| crystal | space group | case | theory | remark | result |
|---|---|---|---|---|---|
| monoclinic InGaZnO4 | P2/m, monoclinic | substitutional W impurity at the In site next to the F interstitial, Ga and Zn ordered in rows, charge +2, on the In site with 6 O at 2.17 to 2.23 Å, atom: W with 6 O at 1.75 to 2.09 Å, part of the defect | r²SCAN ΔSCF | such values missed their lab check, which had only other elements | initial-state contribution to the W 4f core-level shift relative to substitutional W on the Ga site in charge state +3 -0.69 eV |
| an O vacancy in amorphous In-Ga-Zn oxide (In:Ga:Zn = 1:2:1) | - | 171-atom sample no. 3, Fermi level at the conduction band minimum, against ½O2 | DD-PBE0 | a learned potential made the glass; not checked against measurements | lowest defect formation energy over all sites, charge state 0 2.66 eV |
| monoclinic HfO2 | P21/c, monoclinic | substitutional C impurity at the O site next to a substitutional N impurity at the O site, charge +2, spin 1/2, on the O site with 3 Hf at a mean 2.08 Å and the O site with 3 Hf at a mean 2.08 Å, about C1 symmetry, nucleus: O with 4 Hf at 2.12 to 2.25 Å, 2.59 Å from the atom with the most spin | r²SCAN on HSE06 geometries | in a test radical the isotropic part was over 25% off the all-electron value | ¹⁷O isotropic hyperfine coupling constant -14.7 MHz; ¹⁷O axial hyperfine parameter b with A∥ = a + 2b -3.08 MHz |
| an isolated pair of neutral Fe and Sn atoms | - | lowest electronic state found, relative to the separate atoms | scalar-relativistic ωB97M-V | not checked against measurements | V(r = 0.7 Å) 618.4 eV; V(r = 0.8 Å) 379.3 eV; V(r = 0.9 Å) 243.0 eV; V(r = 1 Å) 158.5 eV; V(r = 1.1 Å) 102.6 eV; V(r = 1.2 Å) 66.63 eV |